| formula | symmetry | system | functional | result |
|---|---|---|---|---|
| TiP₂ | Pnma | - | DFT-r2SCAN | energy below which phonons contribute half of the electrical resistivity at 77 K 22 meV |
| Ba₅(PO₄)₃Br | P6₃/m | - | DFT-r2SCAN | constant-volume specific heat capacity at 298 K 0.367 J g⁻¹ K⁻¹ |
| La₃WO₆Cl₃ | P6₃/m | for T = 300 K | DFT-r2SCAN | frequency at 50% cumulative lattice thermal conductivity for 100 nm grains 67 cm⁻¹; frequency at 90% cumulative lattice thermal conductivity for 100 nm grains 352 cm⁻¹ |
| KPr(SO₄)₂ | P-1 | for T = 600 K | DFT-r2SCAN | force from third-order IFCs as % of that from second-order IFCs at classical thermal displacements 19; four-phonon percentage of the total scattering rate of heat-carrying phonons 28; percentage of lattice thermal conductivity from wave-like tunnelling 55 |